{"formula": "antimony(III) sulfide (Sb2S3)", "case": "atomically thin sheet", "xc": "r2SCAN+D4", "ionization potential (IP) [eV]": 6.0}
{"formula": "Sn3Ge4SeTe6", "sg": "Cm", "case": "under biaxial strain of -1% in the (001) plane", "xc": "DFT (r2SCAN)", "distance from selenium to the furthest atom in its first coordination sphere [Å]": 3.317, "strain perpendicular to the (001) plane [%]": 0.967}
{"formula": "zinc-blende indium mononitride", "lab value": "a = 4.97 Å (zincblende), density 6.97 g/cm³ (cubic, X-ray)", "xc": "DFT-PBE", "unit-cell parameter a [Å]": 5.039, "theoretical density [g/cm³]": 6.689, "average nearest-neighbor distance ⟨d_NN⟩ [Å]": 2.182, "shortest center-to-vertex distance in the In coordination polyhedron [Å]": 2.182, "distance from indium to the furthest atom in its first coordination sphere [Å]": 2.182}
{"formula": "RbNaHI", "sg": "P4mm", "xc": "GW (G0W0 from LDA)", "theoretical direct band gap [eV]": 5.641}
{"formula": "ordered W0.25Mo0.75S2", "sg": "Pmm2", "case": "under biaxial strain of +2% in the (010) plane", "xc": "GFN1-xTB (tight binding)", "remark": "doubtful: it relaxed to a cell whose proportions differ from the given one's by over 8%", "directionally averaged hole effective mass (harmonic mean) [m_0]": 0.871, "energy difference ΔE with respect to the unstrained lattice [meV per atom]": 8.466, "mean in-plane stress σ_∥ (positive = tensile) [GPa]": 3.736}
{"formula": "Ta2Nb2CN3", "sg": "Cm", "case": "[100] axis strained uniaxially by +1.5%", "xc": "DFT (r2SCAN)", "distance from nitrogen to the furthest atom in its first coordination sphere [Å]": 2.350, "strain averaged over the two transverse directions [%]": -0.516}
{"formula": "ordered Si0.5Sn0.5", "sg": "Fmmm", "case": "under biaxial strain of -2.4% in the (010) plane", "xc": "PET-OMat-S (machine-learned potential)", "energy difference ΔE with respect to the unstrained lattice [meV per atom]": 10.84, "mean in-plane stress σ_∥ (positive = tensile) [GPa]": -2.500}
{"formula": "rubidium triiodide (RbI3)", "sg": "I4/mmm", "xc": "DFT-PBEsol", "unit-cell parameter a [Å]": 4.737, "lattice parameter c [Å]": 14.55, "theoretical density [g/cm³]": 4.741, "average nearest-neighbor distance ⟨d_NN⟩ [Å]": 3.350}